According to r²SCAN, orthorhombic scandium chromium hafnium nitride (Sc7CrHf16N16) [Fmmm] (no spin) has a density of 10.36 g/cm³, a cohesive energy of 6.76 eV/atom and a states at Fermi level of 0.441 per eV per atom.

According to r2SCAN+D4, a (013)-oriented orthorhombic Ge2SeS surface [Pmc21] has a surface energy of 0.34 J/m².

According to an estimate of Ce³⁺'s light (r2SCAN+U ΔSCF and a learned potential's force constants), Sr2BN2F [Pnma] has an estimated Stokes shift of Ce³⁺ of 0.51 eV and an estimated width of each of Ce³⁺'s two emission bands at 300 K of 290 meV.

At the r2SCAN+rVV10 level, the (51-2) surface of monoclinic copper cadmium aluminum telluride (CuCdAlTe3) [Cm] shows a surface energy of 0.47 J/m².

At the r²SCAN level, orthorhombic yttrium germanide (YGe2) [Cmmm] shows a bulk modulus of 76 GPa.

At the r2SCAN+rVV10 level, chalcopyrite GaAlN2 shows an energy of formation of -1.18 eV per atom.

According to HSE, Pb2Pa2O7 [Fd-3m] has a theoretical least direct gap of 2.75 eV.

At the r²SCAN level, the (210) surface of tetragonal zinc zirconium nitride (ZnZr8N4) [I4/m] shows a surface energy of 1.88 J/m².